DFT results

an O vacancy near the interface of monoclinic HfO2(001) on amorphous SiO2 (in monoclinic HfO2, 1.7 Å from interface 2, at a 3-Hf coordinated site) was studied in TASK (remark: one site in one model; the same calculation in HSE06 missed its lab check), where its E(+1/0) − Ev, m-HfO2 equals 3.82 eV and its E(0/-2) − Ev, m-HfO2 equals 5.22 eV.